Computed values

According to r²SCAN on r²SCAN+rVV10 geometries, a Br atom (in AlBr2; bonded to Al; accepting an H bond from O; one of 2 alike) of the adsorbed product of the step O-H* + AlBr3 → O-AlBr2* + HBr on hydroxyl-covered (0001) face of alpha-Al2O3 bearing 15.3 bridged OH groups per square nanometre (adsorbed at a surface density of 0.73 × 10¹⁴ per cm²) (remark: the product may have lower forms) has a Bader charge of Br (ground state) of -0.78 e, a Bader charge of Br (with the core hole, counting its charge) of 0.02 e, an adsorbate's gain of Bader electrons with the core hole (which overstates the charge transfer) of 0.15 and a range of the initial-state Br 3d5/2 shifts over the like atoms (highest less lowest) of 0.17 eV. According to r²SCAN on r²SCAN+rVV10 geometries, a Br atom (bonded to Hf; one of 4 alike) of intact adsorbed HfBr4 on β-Si3N4(0001) with 6.0 F and 6.0 NH per nm² (adsorbed at a surface density of 0.67 × 10¹⁴ per cm²) has a Bader charge of Br (ground state) of -0.53 e, a Bader charge of Br (with the core hole, counting its charge) of 0.14 e, an adsorbate's gain of Bader electrons with the core hole (which overstates the charge transfer) of 0.06 and a range of the initial-state Br 3d5/2 shifts over the like atoms (highest less lowest) of 0.23 eV. According to r²SCAN, the V_Ru–Br complex in cubic ruthenium monoaluminide (RuAl) in Pm-3m, #221 (Br coordination: 8 Al + 6 Ru) has a Bader charge of Br of -0.80 e and a Bader volume of Br of 19.5 Å³. According to r²SCAN, bromine trapped by the vanadium vacancy in hexagonal vanadium disilicide (VSi2) in P6222, #180 (Br coordinated by 4 V and 8 Si, one Si displaced from its lattice site onto the V sublattice) has a Bader charge of Br of -0.69 e and a Bader volume of Br of 17.1 Å³. According to r²SCAN, bromine hopping between interstitial positions in orthorhombic titanium disilicide (TiSi2) in Cmcm, #63 (minimum-energy state with Br replacing and expelling an Si atom, at the highest saddle for diffusion within the (010) plane, 8 Si and 2 Ti around Br, displaced host Si) has a Bader charge of Br of -0.80 e and a Bader volume of Br of 19.0 Å³. At the r²SCAN on r²SCAN+rVV10 geometries level, a Br atom (bonded to 2 Ga of the surface) of reacted HBr (split into Br (on Ga) and H (on O)) on pristine (010) facet of β-phase Ga2O3 (adsorbed at a surface density of 0.73 × 10¹⁴ per cm²) (remark: the surface is metastable, as it has a lower form; other products may be lower) shows a Bader charge of Br (ground state) of -0.46 e, a Bader charge of Br (with the core hole, counting its charge) of 0.16 e and an adsorbate's gain of Bader electrons with the core hole (which overstates the charge transfer) of 0.38.